Calculated properties

RPBE predicts that diffusion of the interstitial H along the (103)[010] symmetric tilt grain boundary in C11b MoSi2 (remark: not checked against measurements) has an energy change on moving the defect from bulk MoSi2 to the boundary (negative if energetically favourable) of 0.04 eV.